We ran transition-state theory on HSE06-D3(BJ)//r²SCAN+rVV10 on H2 adsorbed on methylated amorphous SiO2 (a model of SiOCH), with 2.8 Si-CH3 and 1.4 OH per nm², carrying the product of O-H* + Ru(EtCp)2 → O-Ru(EtCp)* + EtCpH (1.45 nm² periodic slab model) (remark: not checked against measurements; one patch of a glass that a learned potential made; the precursor's own reaction is doubtful; the slab may have a lower form) and found that its Arrhenius activation energy of molecular desorption at 250 °C is 0.43 eV, its base-10 logarithm of the rate constant for desorption of the intact molecule in s⁻¹ at 150 °C is 10.1, its base-10 logarithm of the rate constant for desorption of the intact molecule in s⁻¹ at 250 °C is 11.1, its base-10 logarithm of the rate constant for desorption of the intact molecule in s⁻¹ at 350 °C is 11.8 and its base-10 logarithm of the rate constant for desorption of the intact molecule in s⁻¹ at 450 °C is 12.2.